- As2KMg4P (P4/mmm): GGA-PBEsol (remark: doubtful) static ε_r 17
- Be2S2SeZn (C222): GGA-PBEsol static ε_r 13
- CsH2O8P2Sc (P21/c), +3% uniaxial strain parallel to [100]: r2SCAN+D3(BJ) static ε_r 8
- strontium lead selenide SrPb2Se3 (Immm): GGA-PBEsol static ε_r 52
- InAlPAs (Pmm2), at 1.5 GPa: GGA-PBEsol (remark: doubtful) static ε_r 13
- potassium barium phosphide KBaP (F-43m): GGA-PBEsol (remark: doubtful) static ε_r 11
- gallium aluminum nitride GaAl3N4 (P-43m): GGA-PBEsol static ε_r 9
- COScY (P63mc): GGA-PBEsol (remark: doubtful) static ε_r 23
- HfOS (P213), +3% uniaxial strain parallel to [001]: GGA-PBEsol static ε_r 16
- Sr2BiI (R-3m): GGA-PBEsol (remark: doubtful) static ε_r 14
- indium gallium aluminum phosphide InGa2Al3P6 (P3m1): GGA-PBEsol (remark: doubtful) static ε_r 12
- H-type La2O7Si2: r²SCAN static ε_r 14